Simulation summary

## Pca2_1 Hf0.5Zr0.5O2 (111) slab in vacuum (6 cation layers), polar axis c, Hf and Zr in alternate planes, with 1 × (OH⁻ added on the positive face and H⁺ added on the negative face), doped with 1 Ge for Hf per 45 Å² cell, dopants in the outermost cation layer at the polarization's positive face
PBEsol on r2SCAN+rVV10 geometries results
remark: not checked against measurements; sensitive to the arrangement of H
change in the vacuum level difference across the slab relative to the undoped slab (positively polarised face minus negatively polarised face): 1.06 eV